Simulation summary

Rh/Rh(100) at 570 K and 0.05 ML/s
functional: PBE
terrace migration barrier: 0.912 eV
total barrier for downward step crossing: 1.21 eV

Cu on Rh(100), at 280 K and 0.001 ML/s
functional: PBE
terrace migration barrier: 0.592 eV
total barrier for downward step crossing: 0.484 eV

Pd/Rh(100) system at a growth temperature of 660 K and a deposition flux of 100 monolayers/s
functional: VASP (PBE)
terrace migration barrier: 0.694 eV
log₁₀ of the surface density of islands in 1/cm²: 12.46
uncovered seed fraction at 1 ML: 5.16 %
atoms incorporated in the seed via site exchange: 0.0 %

Pd/Pd(100) at 385 K and 0.5 ML/s
functional: PBE
terrace migration barrier: 0.730 eV
total barrier for downward step crossing: 0.856 eV

Au on Pd(100) at +2% strain, at 360 K and 0.2 ML/s
functional: VASP (PBE)
terrace migration barrier: 0.644 eV
total barrier for downward step crossing: 0.518 eV
log₁₀ of the surface density of islands in 1/cm²: 12.73
uncovered seed fraction at 1 ML: 3.53 %
atoms incorporated in the seed via site exchange: 0.6 %

Ag-on-Ag(100) growth (strain +2%, substrate temperature 250 K, deposition rate 0.05 ML/s)
functional: PBE
terrace migration barrier: 0.469 eV
total barrier for downward step crossing: 0.453 eV

Cu/Cu(100) at 380 K and 1.5 ML/s
functional: PBE
terrace migration barrier: 0.553 eV

Cu deposited at 450 K and 0.5 ML/s on Pd(100) under −2% strain
functional: VASP (PBE)
terrace migration barrier: 0.631 eV
total barrier for downward step crossing: 0.490 eV
log₁₀ of the surface density of islands in 1/cm²: 12.27
uncovered seed fraction at 1 ML: 0.698 %
atoms incorporated in the seed via site exchange: 0.1 %

Ag/Pd(100) system at a growth temperature of 300 K and a deposition flux of 1 monolayers/s
functional: VASP (PBE)
terrace migration barrier: 0.474 eV
total barrier for downward step crossing: 0.469 eV
log₁₀ of the surface density of islands in 1/cm²: 12.80
uncovered seed fraction at 1 ML: 19.4 %
atoms incorporated in the seed via site exchange: 0.0 %